Simulation summary

We ran DFT (r2SCAN) on beta1-NiZn (space group P4/mmm) (remark: not checked against measurements) and found that its total Fermi surface area, summed over both spins is 31.2 Å⁻², its ⟨v_F⟩ is 8.37 ×10⁵ m/s and its DOS at E_F is 0.272 states/(eV atom).
When hafnium lead carbide MAX phase is calculated with LAK (remark: not checked against measurements), the total Fermi surface area, summed over both spins is 23.3 Å⁻², the ⟨v_F⟩ is 7.99 ×10⁵ m/s and the DOS at E_F is 0.364 states/(eV atom).
We ran RPBE on RhZn (space group Pm-3m) (remark: not checked against measurements) and found that its total Fermi surface area, summed over both spins is 40.3 Å⁻², its ⟨v_F⟩ is 7.09 ×10⁵ m/s and its DOS at E_F is 0.551 states/(eV atom).
When Al2NiSc (space group Cmcm) is calculated with LAK (remark: not checked against measurements), the total Fermi surface area, summed over both spins is 19.2 Å⁻², the ⟨v_F⟩ is 5.57 ×10⁵ m/s and the DOS at E_F is 0.385 states/(eV atom).
We ran DFT (PBEsol) on ditantalum nitride (space group P-3m1) (remark: not checked against measurements) and found that its total Fermi surface area, summed over both spins is 30.1 Å⁻², its ⟨v_F⟩ is 7.82 ×10⁵ m/s and its DOS at E_F is 0.349 states/(eV atom).
When Al3Ir (space group P63/mmc) is calculated with LAK (remark: not checked against measurements; the lattice has imaginary phonons at 295 K in one or more functionals), the total Fermi surface area, summed over both spins is 11.1 Å⁻², the ⟨v_F⟩ is 6.66 ×10⁵ m/s and the DOS at E_F is 0.225 states/(eV atom).
We ran DFT (r2SCAN) on Ir3Mo (space group P63/mmc) (remark: not checked against measurements) and found that its total Fermi surface area, summed over both spins is 33.3 Å⁻², its ⟨v_F⟩ is 5.77 ×10⁵ m/s and its DOS at E_F is 0.568 states/(eV atom).
When Ta3B2 (space group P4/mbm) is calculated with r2SCAN+SOC (remark: not checked against measurements), the total Fermi surface area, summed over both spins is 19.7 Å⁻², the ⟨v_F⟩ is 6.65 ×10⁵ m/s and the DOS at E_F is 0.253 states/(eV atom).
When 9R Li (space group R-3m) is calculated with TASK (remark: not checked against measurements), the total Fermi surface area, summed over both spins is 31.2 Å⁻², the ⟨v_F⟩ is 10.8 ×10⁵ m/s and the DOS at E_F is 0.400 states/(eV atom).
When tetragonal tin monophosphide is calculated with DFT (r2SCAN) (remark: not checked against measurements), the total Fermi surface area, summed over both spins is 24.2 Å⁻², the ⟨v_F⟩ is 14.1 ×10⁵ m/s and the DOS at E_F is 0.245 states/(eV atom).
We ran RPBE on face-centered cubic iridium (remark: not checked against measurements) and found that its total Fermi surface area, summed over both spins is 81.0 Å⁻², its ⟨v_F⟩ is 8.17 ×10⁵ m/s and its DOS at E_F is 0.958 states/(eV atom).
When Cu2Si2Sr (space group I4/mmm) is calculated with DFT (PBEsol) (remark: not checked against measurements), the total Fermi surface area, summed over both spins is 24.9 Å⁻², the ⟨v_F⟩ is 8.41 ×10⁵ m/s and the DOS at E_F is 0.315 states/(eV atom).
We ran DFT (PBEsol) on HfCo2Si2 (space group I4/mmm) (remark: not checked against measurements) and found that its total Fermi surface area, summed over both spins is 25.1 Å⁻², its ⟨v_F⟩ is 4.96 ×10⁵ m/s and its DOS at E_F is 0.455 states/(eV atom).
We ran r2SCAN+SOC on GaLi2Pd (space group F-43m) (remark: not checked against measurements) and found that its total Fermi surface area, summed over both spins is 36.8 Å⁻², its ⟨v_F⟩ is 9.70 ×10⁵ m/s and its DOS at E_F is 0.343 states/(eV atom).
When D022 Al3V (space group I4/mmm) (D022 structure) is calculated with r2SCAN+SOC (remark: not checked against measurements), the total Fermi surface area, summed over both spins is 3.28 Å⁻², the ⟨v_F⟩ is 2.55 ×10⁵ m/s and the DOS at E_F is 0.196 states/(eV atom).
When AlMgSi (space group Pnma) is calculated with DFT (PBEsol) (remark: not checked against measurements), the total Fermi surface area, summed over both spins is 22.3 Å⁻², the ⟨v_F⟩ is 9.35 ×10⁵ m/s and the DOS at E_F is 0.286 states/(eV atom).
When copper disulfide (space group Pnnm) is calculated with r2SCAN+SOC (remark: not checked against measurements), the total Fermi surface area, summed over both spins is 25.0 Å⁻², the ⟨v_F⟩ is 6.17 ×10⁵ m/s and the DOS at E_F is 0.422 states/(eV atom).
When L12 AuCu3 is calculated with TASK (remark: not checked against measurements), the total Fermi surface area, summed over both spins is 34.6 Å⁻², the ⟨v_F⟩ is 11.7 ×10⁵ m/s and the DOS at E_F is 0.253 states/(eV atom).